Calculated properties

Q: What does RPBE//r2SCAN+rVV10 give for a neutral Si atom on Ga's site in clean GaAs(001)-c(4×4)α (1.28 nm² cell) (remark: r2SCAN+rVV10 missed its lab check; the reference has a trapped carrier, so it depends on that one's depth)?
A: The E(top layer) − E(layer 9) is -0.25 eV, the segregation energy from the ninth atomic layer to the third atomic layer (negative if favourable) is -0.65 eV, the segregation energy from the ninth atomic layer to the fifth atomic layer (negative if favourable) is -0.29 eV and the segregation energy from the ninth atomic layer to the seventh atomic layer (negative if favourable) is -0.15 eV.

Q: What does ωB97M-V/SMD//B3LYP-D4 give for the third transition state in the aqueous cleavage of the Si-F bond of SiH2(SiH3)-F (a cluster model of silicon after a halogen's etch) by water (3 further explicit waters, in pure water, associative path; at this point: Si-F breaks and 2 H transfers)?
A: The Wiberg bond index of the Si–F bond to the leaving group is 0.29, the intrinsic atomic orbital partial charge on the central silicon atom is 0.89 e and the charge of the departing F atom in the intrinsic atomic orbital basis is -0.66 e.

Task: estimate the r2SCAN + transition-state theory with a kT/h prefactor result for an O vacancy near the interface of amorphous Al2O3 on bixbyite In2O3(001) (1.2 Å into the amorphous Al2O3 from interface 1, total charge +2, reaction: H in the O vacancy + H on a nearby anion → the vacancy + H2) (remark: one path at one site in one model; the reactants have a lower arrangement; not checked against measurements).
Answer: log10(k_forward [s⁻¹]), ZPE included, at 125 °C 6.9 and log10(k_forward [s⁻¹]), ZPE included, at 400 °C 9.6

Task: estimate the r2SCAN+rVV10 result for interstitial Fe in 2H-WSe2 [P63/mmc].
Answer: QTAIM charge of the Fe atom with the defect in the +1 charge state 0.66 e, QTAIM charge of the Fe atom with the defect in the 0 charge state 0.50 e and QTAIM charge of the Fe atom with the defect in the -1 charge state 0.43 e

Q: What does ωB97M-V//PBE0-D3(BJ) give for the gas-phase reaction GaMe(NMe2)2 → Ga(NMe2)2 + Me (remark: not checked against measurements)?
A: The bond dissociation enthalpy (BDE) at 298 K is 324.6 kJ mol⁻¹, the ΔGr at 298 K and 1 bar is 279 kJ mol⁻¹, the ΔGr at 500 K and 1 bar is 247 kJ mol⁻¹ and the ΔGr at 700 K and 1 bar is 216 kJ mol⁻¹.

Q: What does r2SCAN+rVV10 give for Ba:HfO2 in the antipolar Pbca phase, 3.12 cation% Ba, with compensating V_O on 1.56% of O sites (polar-phase (111) in-plane lattice, ε∥ = +1%, this phase in its lowest-energy epitaxial orientation, single quasirandom Hf31BaO63 supercell)?
A: The average volume per cation is 33.80 Å³ and the mean in-plane stress (tensile positive) is 4.7 GPa.

Task: estimate the RPBE ΔSCF on r2SCAN+rVV10 geometries result for an N atom (in C11H24N3Zr, which has no bond to the surface; bonded to 2 C and Zr; one of 2 alike) of reacted ZrCp(NMe2)3 (turned into C11H24N3Zr (with H from the slab, with no bond to the surface)) on Ru(0001)-(1×1)-H with H in all fcc hollows (0.99 nm⁻² coverage) (remark: not checked against measurements; other products may be lower; the hole is probably overscreened in this small cell; a charge-transfer final state, so the main line may lie higher).
Answer: N 1s core-level shift with respect to N bound to 2 C and Zr in gaseous ZrCp(NMe2)3 after adding the adsorbate-free surface's work function 1.53 eV

Task: estimate the DFT (LDA) result for w-ZnO:Mg with Mg at 16.7% of cation sites ((0001)-oriented film at -1% biaxial strain, single Zn40Mg8O48 special quasirandom structure) (remark: not checked against measurements).
Answer: longitudinal wave velocity along the c axis at constant electric displacement 6.94 km s⁻¹

Task: estimate the rev-vdW-DF2 on r2SCAN+rVV10 geometries result for the reaction Si-Si + HF → Si-F + H-Si of one molecule with one Si-Si bond in amorphous Si52N56H16 (a model of Si-rich SiN:H at 13 at.% H concentration) (3-bond average, typical sites) (remark: barely checked against measurements; the glass is a bond-switching model; probably about 0.2 eV too low, to judge by coupled cluster on molecules; many such bonds gave no path).
Answer: energy of the activated complex relative to the free gas and the bare glass 1.49 eV and activation energy relative to the molecule's lowest-energy state next to the bond 1.72 eV

Q: What does DFT-r2SCAN give for the (F_i–O_i) defect complex in germanium (experimental lattice constants, q = -1)?
A: The ⟨q_Bader⟩ over 2 Ge atoms at 3.7 Å from the defect centre is 0.10 e, the ⟨q_Bader⟩ over 2 Ge atoms at 3.8 Å from the defect centre is 0.04 e, the Bader partial charge q on one germanium atom lying 4.5 Å from the defect center is 0.02 e, the Bader partial charge q on one germanium atom lying 4.6 Å from the defect center is 0.02 e and the Bader partial charge q on one germanium atom lying 5.3 Å from the defect center is -0.02 e.

Task: estimate the DD-r2SCAN result for the point defect Pd_Si in 4H-carborundum [No. 186] (at the h site of Si, total magnetic moment 3 μ_B for q = -1 and 2 μ_B for q = -2).
Answer: (-/2-) thermodynamic transition level above the valence band edge 2.73 eV and (-/2-) thermodynamic transition level below the conduction band edge 0.77 eV

Task: estimate the transition-state theory on ωB97M-V//r2SCAN+rVV10 result for the reaction C3H4F3S* + H* → CF3C2H4SH at a full inhibitor layer of CF3C2H4SH (bound by CF3C2H4SH + OH* → C3H4SF3* + H2O; 2.7 per nm²) on amorphous Al2O3 surface with an OH density of 7.2 nm⁻² (simulation cell cross-section 1.11 nm²) (remark: r2SCAN+rVV10 missed its lab check on layers' densities and losses; one patch of a glass that a learned potential made; the slab has a lower form).
Answer: Arrhenius Ea of the forward reaction at 250 °C 0.25 eV, log10[k₊ (s⁻¹)] for the forward reaction at 250 °C 10.5, decadic logarithm of the reverse reaction rate constant, k in s⁻¹, at 250 °C 12.1, kB T² d ln k_des/dT for the gaseous product at 250 °C 0.82 eV and log10(k_des/s⁻¹) of the gaseous product at 250 °C 10.6

Task: estimate the r2SCAN+rVV10//rev-vdW-DF2 result for the elementary step TaNF* → TaF* + N* over the nitrogen-terminated (10-11) facet of ε-phase TaN (remark: this method puts whole depositions too far uphill).
Answer: ΔEr (each adsorbed species calculated separately) 1.03 eV

Task: estimate the transition-state theory on HSE06-D3(BJ)//r2SCAN+rVV10 result for the etch step (*N)(*O)2Si(NH2) + HF(g) + H2O(g) → (*N)(*O)2SiF + H2O(g) + NH3(g) (HF replacing NH2, with H2O as the proton's relay) on NH2/OH/NH-terminated a-Si2N2O (1.7, 3.4 and 3.4 groups/nm², respectively) (Si center, neighbors before reaction O (1.63 Å), O (1.64 Å), N (1.71 Å) and N (1.72 Å), scission of the 1.71 Å bond, 1.18 nm² cell) (remark: r2SCAN+rVV10 missed its lab check on barriers; its edge-sharing tetrahedra may be unusually reactive; one patch of a glass that a learned potential made; one site of one small amorphous model; the products lie above the transition state; the surface is metastable, as it has a lower form).
Answer: log₁₀ of the surface reaction rate constant k (s⁻¹) from the adsorbed state at 25 °C 2.2, log₁₀ of the surface reaction rate constant k (s⁻¹) from the adsorbed state at 250 °C 6.4 and log₁₀ of the surface reaction rate constant k (s⁻¹) from the adsorbed state at 600 °C 8.6

Q: What does HSE06-D3(BJ)//r2SCAN+rVV10 with a ωB97M-V cluster correction give for the etch step (*Si)2(*SiCl)Si• + CCl4(g) → (*Si)2(*SiCl)SiCl + CCl3(g) (the dangling bond taking Cl from CCl4) on Si(100)-(2×1), with one Cl on each dimer atom (1.18 nm² cell) (remark: r2SCAN+rVV10 missed its lab check on barriers; no saddle was found; semilocal DFT tends to lower or remove radicals' barriers)?
A: The maximum energy increase from any state to any later state along the reaction path, counting desorption is 0.27 eV.

Q: What does DFT-r2SCAN give for an unsupported (100) film with a thickness of 1.14 nm, made of cubic metallic rhodium [No. 225] (slab of 6 atomic layers, ordered O adlayer (6.9 atoms/nm²) on the top surface, 300 K, transport along [001]) (remark: not checked against measurements)?
A: The G_ball/W is 21.4 G₀/nm, the Sharvin conductance per unit area is 1.45 ×10¹⁵ S/m², the area-normalized ballistic conductance relative to bulk is 0.610, the σ/σ_bulk (same constant τ) is 0.353 and the ballistic conductance ratio G/G_clean (same crystallographic direction) is 0.769.

Task: estimate the LC-ωPBE-D3(BJ)/SMD//B3LYP-D4 result for the bond-cleaving attack of HF on the Si–O bond of the Si cluster model SiH(SiH3)2-OH in water (extra explicit waters: 3, etchant: 1 M, mechanism: associative) (remark: this method missed its lab check).
Answer: ΔGRC relative to isolated reactants (T = 25 °C) 20.6 kJ mol⁻¹, ΔGIM relative to the sum of the isolated reactants (adduct intermediate, T = 25 °C) 60.2 kJ mol⁻¹ and relative free energy of the product complex (PC) at 25 °C, with the sum of the isolated reactants set to zero 11.3 kJ mol⁻¹

Q: What does DFT-r2SCAN give for an O atom (bonded to 1 In, 1 Ga and 1 Zn at 1.82 to 2.11 Å) (the lower in coupling of 2 such) in amorphous InGaZnO4 of low density (5.24 g/cm³) (defect-free, quenched sample 1) (remark: such values missed their lab check; a learned potential made the glass)?
A: The oxygen-17 quadrupolar coupling C_Q is 4.59 MHz and the η (EFG) is 0.11.

Q: What does DFT-r2SCAN give for WC [P-6m2] (WC-type structure, in tension along [10-10], other stresses relaxed)?
A: The smallest tungsten–carbon separation at maximum stress between atoms that were neighbours at zero strain is 2.2 Å and the length of the longest original W–C bond at the stress maximum is 2.54 Å.

Task: estimate the ωB97M-V/SMD//B3LYP-D4 with no outer waters result for aqueous [Fe(NH3)2(H2O)4]²⁺ (octahedral, quintet).
Answer: highest occupied MO energy -8.738 eV, LUMO energy level (E_LUMO, potentially a diffuse state) 0.398 eV, solvation energy from a continuum solvent model -849.3 kJ mol⁻¹ and electric dipole moment μ (centre-of-mass origin) 3.23 D

Q: What does transition-state theory on PBE0-D3(BJ) give for the gas-phase reaction Ga(Me-amd) + H2O → Ga(OH) + HMe-amd (Me-amd: N,N'-dimethylacetamidinato) (remark: not checked against measurements; the saddle lies below the separated products; the reactants first form a complex; the barrier from the reactants' complex may be much higher)?
A: The log10 of the pseudo-first-order rate coefficient (s⁻¹) at 200 °C under 100 Pa of the co-reactant is 4.2, the log10 of the pseudo-first-order rate coefficient (s⁻¹) at 300 °C under 100 Pa of the co-reactant is 3.8 and the log10 of the pseudo-first-order rate coefficient (s⁻¹) at 400 °C under 100 Pa of the co-reactant is 3.5.

Q: What does ωB97M-V without VV10//ωB97X-D3(BJ) give for gaseous PMe2Ph (name: dimethyl(phenyl)phosphine)?
A: The permanent dipole moment (PDM) is 1.19 D.

Task: estimate the r2SCAN+rVV10 result for the etch step *TiCl2 + *O + HF(g) + H2O(g) → *TiCl2-F + *O-H + H2O(g) (HF splitting its H-F bond over TiCl2 and O, with H2O as the proton's relay) on Cl-terminated rutile TiO2(110) with terminal and bridging chlorine coverages of 2.6 and 2.6 nm⁻², respectively (initial bond lengths of one Ti at the site: Ti–O 1.83, 1.84, 1.96, 2.01 Å and Ti–Cl 2.47, 2.50 Å, 1.15 nm² cell) (remark: includes the strain of a crowded layer; sensitive to the slab's thickness).
Answer: zero-point correction to the co-adsorption energy of both molecules before reaction 0.16 eV

Task: estimate the transition-state theory on HSE06-D3(BJ)//r2SCAN+rVV10 result for the reaction O-H* + Ru(EtCp)2 → O-Ru(EtCp)* + EtCpH (Ru(EtCp)2 = bis(ethylcyclopentadienyl)ruthenium) at a full inhibitor layer of aniline (bound by aniline + OH* → C6H6N* + H2O; 3.6 per nm²), less one molecule per cell, on wurtzite-structure (B4) CoO(0001) with 5.7 bridging OH per nm², standing in for the native oxide of cobalt (surface cell area 1.40 nm², p = 10 Pa) (remark: not checked against measurements; the reference layer relaxed to a lower form; with estimated vibrations).
Answer: decadic logarithm of the rate coefficient in s⁻¹ for reaction out of the adsorbed state at 250 °C -20.9